| formula | symmetry | method | average Bader charge of Nd [e] | average Bader charge of Eu [e] | average Bader charge of Cu [e] | average Bader charge of S [e] |
|---|---|---|---|---|---|---|
| NdEuCuS3 | Pnma | r²SCAN | 1.92 | 1.51 | 0.40 | -1.28 |